## Nd3Cu3Sb4 (I-43d), gap: HSE06, wavelength: 589, thickness: 500
r2SCAN with independent particles and HSE06's gap, at long wavelengths results
independent-particle refractive index in the long-wavelength limit: 4.683
static birefringence Δn (IPA): 0.000

## NaInW2O8 (P2/c), gap: HSE06, wavelength: 589, thickness: 500
r2SCAN with independent particles and HSE06's gap, at long wavelengths results
independent-particle refractive index in the long-wavelength limit: 2.05
static birefringence Δn (IPA): 0.060

## galena (PbS) (Fm-3m), gap: HSE06, wavelength: 248, thickness: 500
r2SCAN with independent particles and HSE06's gap, at long wavelengths results
independent-particle refractive index in the long-wavelength limit: 3.64
static birefringence Δn (IPA): 0.000
experiment: refractive index 3.91 (average index, visible light)

## Ba2WO5 (Pnma), gap: HSE06, wavelength: 589, thickness: 500
r2SCAN with independent particles and HSE06's gap, at long wavelengths results
independent-particle refractive index in the long-wavelength limit: 2.07
static birefringence Δn (IPA): 0.033

## Cd2SiO4 (R-3), gap: HSE06, wavelength: 589, thickness: 500
r2SCAN with independent particles and HSE06's gap, at long wavelengths results
independent-particle refractive index in the long-wavelength limit: 1.77
static birefringence Δn (IPA): 0.012
experiment: Cd2SiO4 (Fddd): size of the birefringence 0.014 (at 589 nm)

## InSiS3 (P-31m), gap: HSE06, wavelength: 589, thickness: 500
r2SCAN with independent particles and HSE06's gap, at long wavelengths results
independent-particle refractive index in the long-wavelength limit: 2.34
static birefringence Δn (IPA): 0.256

## Ba2Nb2O7 (P-1), gap: G0W0, wavelength: 800, thickness: 500
r2SCAN with independent particles and G0W0's gap, at long wavelengths results
independent-particle refractive index in the long-wavelength limit: 1.82
static birefringence Δn (IPA): 0.038

## cubic K2Sn2O3, gap: HSE06, wavelength: 589, thickness: 500
r2SCAN+rVV10 with independent particles and HSE06's gap, at long wavelengths results
independent-particle refractive index in the long-wavelength limit: 2.17
static birefringence Δn (IPA): 0.000

## BaY2(SeO3)4 (P-1), gap: HSE06, wavelength: 589, thickness: 500
r2SCAN with independent particles and HSE06's gap, at long wavelengths results
independent-particle refractive index in the long-wavelength limit: 1.756
static birefringence Δn (IPA): 0.102

## Ba2MgGe2O7 (P-42_1m), gap: HSE06, wavelength: 589, thickness: 500
r2SCAN with independent particles and HSE06's gap, at long wavelengths results
independent-particle refractive index in the long-wavelength limit: 1.71
static birefringence Δn (IPA): 0.036

## Ga2Te5 (C2/m), gap: own, wavelength: 589, thickness: 500
r2SCAN+rVV10 with independent particles and r2SCAN+rVV10's gap, at long wavelengths results
independent-particle refractive index in the long-wavelength limit: 3.763
static birefringence Δn (IPA): 1.012

## In3CrO6 (Ia-3), gap: own, wavelength: 589, thickness: 500
r2SCAN+U with independent particles and r2SCAN+U's gap, at long wavelengths results
independent-particle refractive index in the long-wavelength limit: 2.13
static birefringence Δn (IPA): 0.000